Q: What does hybrid DFT (HSE06) give for cubic SrZn₅ [F4̄3m, cubic]?
A: The mean density of states in a window of roughly ±0.2 eV centred on E_F is 0.381 states/eV per atom.

Task: estimate the DFT (r2SCAN) result for CoPt2Ni [P2/m] (+1.2% biaxial strain in the (001) plane).
Answer: a 4.584 Å, b 2.741 Å, cell length c 4.649 Å, crystal density 15.41 g/cm3, average nearest-neighbor distance ⟨d_NN⟩ 2.632 Å and shortest Pt–neighbor distance in the first coordination shell 2.632 Å